First-principles data

## BaSeO3 (R3m, #160)
r2SCAN results
clamped-ion permittivity ε∞ computed with the r2SCAN functional: 3.64

## Ca2Hg11Pb5 (P-62m, #189)
r2SCAN results
formation enthalpy: -0.14 eV atom⁻¹

## Hf2ZrGeO8 (I-42m)
HSEsol results
net magnetization: 0.00 μ_B/atom

## Cs6HgTl6Ge6(01-12) (R-3, #148)
PBEsol results
specific surface energy: 0.17 J/m²

## AgS(210) (F-43m, #216)
r2SCAN results
E_vac − EF: 5.84 eV

## Ta2NbVIr4Ge4 (I-42m, #121)
r2SCAN results
ρ_calc: 12.40 g/cm3
energy relative to competing phases: 8 meV atom⁻¹
cohesive energy Ec: 6.58 eV atom⁻¹

## MgPd2Ag (I4/mmm, #139), spin-orbit: if heavy
phonons alone in r2SCAN, at 300 K results
phonon-limited electrical resistivity at 300 K (r2SCAN, including any spin-orbit correction): 3.14 uOhm cm
conduction-electron mean free path at 300 K calculated with r2SCAN plus any correction for spin-orbit interaction: 40.1 nm

## MoB4 (R-3m), (01-12) surface
r2SCAN+rVV10 results
specific surface energy: 3.06 J/m²

## BiSnSbO6(2-1-12) (P312, #149)
r2SCAN results
specific surface energy: 0.99 J/m²

## HfTiNb4O8N4 (P21, #4)
HSE06 results
calculated smallest direct gap: 3.05 eV
calculated Eg^SOC: 3.00 eV
ρ_calc: 6.83 g/cm3
energy relative to competing phases: 23 meV atom⁻¹

## MgNi2O4 (Fd-3m), (211) surface
r2SCAN results
specific surface energy: 1.44 J/m²

## FeCoSi2 (R3)
r2SCAN results
ρ_calc: 6.63 g/cm3
energy relative to competing phases: -8 meV atom⁻¹
cohesive energy Ec: 5.07 eV atom⁻¹
DOS at the Fermi level: 0.07 per eV per atom

## SrNiH3 (P63/mmc, #194)
r2SCAN, from the optical spectrum results
Drude plasma frequency: 1.86 eV

## CdI (R-3m, #166), bands: hse06, direction: fastest, kelvin: 300, field: 100, length: 50
ensemble Monte Carlo (on r2SCAN's valleys corrected by HSE06) results
average electron velocity over the first 50 nm at 100 kV/cm: 1.14 10⁷ cm/s
μe along the field (Monte Carlo): 210 cm² V⁻¹ s⁻¹

## Zr9S2(10-1) (P21/c, #14)
r2SCAN results
E_vac − EF: 3.36 eV

## TaCrGe(10-11) (P-62m, #189), spin-paired calculation
PBEsol results
E_vac − EF: 3.98 eV